MACE-MPA-0 (machine-learned potential) run on CuSn₂ in Fm-3m, cubic, gallium-for-tin substitution, 1 of 16 replaced finished: ΔE_sub = -0.1 eV
PBEsol run on Y₃AsS₂ in P-3m1, trigonal, (11-20)-oriented surface, 7.9 Å thin film finished: electronic density of states near the Fermi level (within about 0.2 eV) = 0.517 states/eV per atom
r2SCAN run on ScIn₂AlN₄ in Amm2, orthorhombic, cadmium-for-scandium substitution, 1 of 4 replaced finished: net magnetic moment of the simulation cell (spin only) = 1 μB, maximum spin magnetic moment on a single atom = 0.244 μB
HISS run on KLiCu₂Cl₄ in I222, orthorhombic, (001)-oriented surface, 12.0 Å thin film finished: calculated band gap Eg = 4.6 eV